First-principles data

| formula | symmetry | theory | remark | result |
|---|---|---|---|---|
| Hf<sub>3</sub>Au<sub>4</sub> | R-3 | r2SCAN+SOC | doubtful: it includes the strain energy of another functional's geometry | formation energy -0.5 eV per atom |
| PtCo<sub>3</sub>GeSi<sub>3</sub> | Pm | GGA-PBE | - | mean distance from the Co site to its 10 nearest neighbours 2.550 Å |
| SnTi<sub>2</sub>N<sub>2</sub>O | I4mm | MACE-MPA-0 (machine-learned potential) | without LO-TO splitting | highest zone-center phonon frequency 608 cm⁻¹ |
| HfGeO<sub>4</sub> (hafnium germanate) | Cmmm | GGA-PBEsol | - | calculated band gap 1.6 eV |